Calculated properties

| Crystal | Space group | Case | Method | Remark | Result | experiment |
|---|---|---|---|---|---|---|
| ordered Mg0.75Cd0.25O | Cmmm | - | PBEsol | - | ε_∞ (isotropic average) 3.926; directionally averaged long-wavelength refractive index 1.982 | - |
| Na2MgCl4 | Cmmm | - | PBEsol+D3(BJ) | - | ε_∞ (isotropic average) 2.518; directionally averaged long-wavelength refractive index 1.587 | Na2MgCl4 (Pbam): refractive index = 1.579 (at 589 nm, least principal value) |
| LiNbO3-type zinc metagermanate | R3c | - | N12 | - | ε_∞ (isotropic average) 4.433; directionally averaged long-wavelength refractive index 2.105; Δn (n_e − n_o) -0.017 | - |
| Rb3TaSe2Po2 | Fmm2 | - | r²SCAN+D3(BJ)-ATM | - | ε_∞ (isotropic average) 4.373; directionally averaged long-wavelength refractive index 2.091 | - |
| Sr2LaNbO6 | C2/m | - | PBEsol | - | ε_∞ (isotropic average) 4.716; directionally averaged long-wavelength refractive index 2.172 | - |
| Cs4AuLiAs2 | C2/m | - | PBEsol | doubtful | ε_∞ (isotropic average) 7.300; directionally averaged long-wavelength refractive index 2.702 | - |
| AgSbSe2 | Pnma | on the lattice of AgSbS2 | r2SCAN | - | ε_∞ (isotropic average) 13.55; directionally averaged long-wavelength refractive index 3.681 | - |
| LiO2Cl | Cmcm | - | LDA | - | ε_∞ (isotropic average) 2.706; directionally averaged long-wavelength refractive index 1.645 | - |
| YLuTi2N2O4 | C2 | - | AM05 | - | ε_∞ (isotropic average) 8.064; directionally averaged long-wavelength refractive index 2.840 | - |
| LuCdPO | R-3m | - | r²SCAN+D3(BJ)-ATM | doubtful | ε_∞ (isotropic average) 7.879; directionally averaged long-wavelength refractive index 2.807 | - |
| Zn4InGaO7 | P63/mmc | biaxial ε_∥ = -1.2%, (0001) plane | r²SCAN+D3(BJ) | - | ε_∞ (isotropic average) 4.131; directionally averaged long-wavelength refractive index 2.033 | - |
| CsAlBiH | P3m1 | - | PBEsol | doubtful | ε_∞ (isotropic average) 10.04; directionally averaged long-wavelength refractive index 3.168 | - |
| ScAgF4 | P4/mmm | - | r2SCAN | - | ε_∞ (isotropic average) 2.872; directionally averaged long-wavelength refractive index 1.695; Δn (n_e − n_o) 0.012 | - |
| BaSrPBr | R3m | - | r²SCAN+D3(BJ)-ATM | - | ε_∞ (isotropic average) 5.042; directionally averaged long-wavelength refractive index 2.245 | - |
| Zn6SeS5 | P31m | - | PBEsol | - | ε_∞ (isotropic average) 6.229; directionally averaged long-wavelength refractive index 2.496; Δn (n_e − n_o) 0.027 | - |
| ordered Mg0.25Cd0.25Zn0.5Te0.5S0.5 | P2 | - | r2SCAN | - | ε_∞ (isotropic average) 6.105; directionally averaged long-wavelength refractive index 2.471 | - |